Simulation summary

marcasite-type NiSe2 in Pnnm by MS-PBEl (remark: doubtful: it includes the strain energy of another functional's geometry) => E_form -0.15 eV/atom [experiment: NiSe2 (Pa-3): formation enthalpy = -108.78 kJ/mol]
Cu2InSeS2 in Cc by LDA => DOS near EF (about ±0.4 eV) 0.462 states/eV per atom